Formula & Symmetry & System & Theory & Remark & Result \\
\hline
Ru/o-Hf0.5Zr0.5O2/Ru stack in short circuit ((111)-oriented Pca2_1 film, (0001)-oriented metal) & - & 6 cation planes thick, ordered alloy, hcp Ru strained to fit the film, abrupt single-domain model, polarization counted from cubic fluorite, with Mo in place of all the outermost cations and 1 O added for each outermost cation at its top interface, at the top electrode & TASK on r2SCAN+rVV10 geometries & the same calculation in r2SCAN+rVV10 missed its lab check; rough, as the potential in the film isn't linear; includes any change in the interface's bonding & ferroelectric modulation of the electron barrier height (polarisation away from minus towards the electrode) 0.17 eV \\
CH3CHCH2* dissociating to CH3CHCH* + H* on Al/Cu-terminated θ-CuAl2(101) & - & - & optB88-vdW//rev-vdW-DF2 & not checked against measurements & ΔEr (each adsorbed species calculated separately) -0.17 eV \\
thermal ALD of Ir on Ir(211) from Ir(CH2CHCHCH2)Cp, then O3 & - & doses: 10 Pa for 2 s then 100 Pa for 10 s, with 5 s purges & a mean-field microkinetic model on RPBE//rev-vdW-DF2 (worse than guessing on published processes) & this model missed its lab check; every site acts as a step edge in the model; the precursor already loosens a ligand as it lands; the model has no sink for the precursor's carbon, so any that stays limits growth; crowding rests on a rough rule; saturation is unsure, as dense layers rebuild the surface; etching; that may be false, as this functional puts deposition too far uphill; etching may be this functional's error & net areal density of Ir atoms added per cycle at 200 °C -5.8e+06 atoms/nm²; net areal density of Ir atoms added per cycle at 300 °C -5.3e+06 atoms/nm²; net areal density of Ir atoms added per cycle at 400 °C -4.9e+06 atoms/nm² \\
clean (100) surface of TiN & - & adsorbed product of the step GaEt3 → GaEt2* + Et*, coverage 0.86 per nm² & r2SCAN on r2SCAN+rVV10 geometries & the product may have lower forms & surface work function in the presence of the adsorbate 3.30 eV \\
cleavage of the Hf–O bond of Hf(OSiH3)2(OH)–OSiH3, a molecular model of hafnium silicate, by HF together with H3O⁺ in water & - & 3 further explicit waters, etchant at 1 mol/L, its parts already together, an alternative to the lowest path found, a path on which the metal first binds the new group & PBE0-D3(BJ)/SMD//B3LYP-D4 & this method missed its lab check; the metal has fewer neighbors than in many solids, so may react far more easily than its film; the metal may hold too few waters; ωB97M-V's barriers on metals are below measured ones; forms with a further bridge, which can be much lower, were left out & ΔG‡(25 °C, largest rise from reactants or any earlier minimum) 42.4 kJ mol⁻¹ \\
clean Co(0001) & - & C atom (in C2H5; bonded to 3 H and C, and to Co of the surface) of the adsorbed product of the step ZnEt2 → ZnEt* + Et*, coverage 1.19 per nm² & r2SCAN ΔSCF on r2SCAN+rVV10 geometries & its lab check passed, but had no case like this; the product may have lower forms & binding energy of the C 1s photoemission line (zero at the Fermi level, calibrated using one measured line) 284.61 eV \\
Pd2Si & P-62m & Mo impurity, rich limits set by the pure elements or spontaneous vacancies, ignoring other compounds & RPBE on r2SCAN geometries & the same calculation in r2SCAN missed its lab check & equilibrium activation energy for diffusion by the Pd vacancy mechanism, relative to its most stable site (Pd-rich limit) 3.00 eV; Si-rich equilibrium activation enthalpy of diffusion via V_Pd, with its most stable site as the zero of energy 1.63 eV \\
In-doped wurtzite GaN with In on 16.7% of cation sites & - & (0001) film at -1% biaxial strain, one quasi-random Ga40In8N48 cell, lowest unconstrained path found for polarization reversal in 48 formula units & HSE06 on r2SCAN+rVV10 geometries & - & theoretical Eg (at the transition state) 2.70 eV \\
(111) surface of BaF2 & - & reaction Ba(OCH3)* + F* + Si(CH3)3(OCH3)(g) → Ba(OCH3)2* + SiF(CH3)3(g) at a top Ba atom (originally bonded to 7 F), 1.48 nm² cell & ωB97M-V//r2SCAN+rVV10 & not checked against measurements & ligand-uptake reaction energy 0.36 eV \\
Hf-substituted GaN (P63mc, Ga-site dopant fraction 6.25%, dopant concentration 2.7×10²¹ cm⁻³) & - & periodic array of neutral dopants, at the undoped r2SCAN lattice, no spin-orbit coupling & HSE06 on r2SCAN geometries & not checked against measurements & Bloch spectral weight of the unfolded band at the Fermi level EF 64 %; Hf band character at EF 14 %; projected weight of the undoped band on the atom to be replaced, at the Fermi surface 2.1 % \\
OH-bearing amorphous InGaZnO4 in reconstructed form, with OH exchanged for Br at 5.2 per nm² & - & recoil ejection of GaBr from the surface, kick along the outward normal to the group GaBr as a whole with ligands that it shared with its neighbours, which has 4 Ga-O and 1 Br-In bonds to the surface and whose Ga lies 2.33 Å below the highest atom, 1.16 nm² cell at 0 K & r2SCAN & a learned potential made the glass & mean Ga-O bond length between it and the substrate before the kick 1.91 Å; Br–In distance (bond to the surface, before recoil) 2.56 Å; intra-group Ga-Br bond length in the unkicked structure 2.68 Å; net charge of the group from Bader analysis before the impulse 1.33 e; net atomic charge from Bader analysis of the Ga atom about to be kicked 1.84 e; mean Bader charge on the bonded In neighbors before the kick 1.75 e \\
near-interface C vacancy, SiO2 on the polar faces of 4H SiC, model no. 3 & - & 3.2 Å into the 4H-SiC from interface 2, the C face, (000-1), of 4H-SiC against SiO2, at a site bonded to 4 Si & r2SCAN & one site in one model; shallow levels aren't counted; a nearby site is lower; a lower state of another sort isn't counted; includes a wider rearrangement of the stack; the carrier is trapped on other atoms nearby; involves a charge that breaks a bond of the interface's own & trap charge state in equilibrium with EF at Ev of 4H-SiC 2 e; defect charge state with the Fermi level at the conduction band edge of 4H-SiC -2 e \\